non-crystalline InGaZnO$_{4}$, Ga atom (bonded to 5 O at 1.88 to 1.97 Å), pristine structure from quench run 7; HSE06 on r2SCAN geometries (remark: such values missed their lab check; a learned potential made the glass); ⁷¹Ga C_Q: 15.9 MHz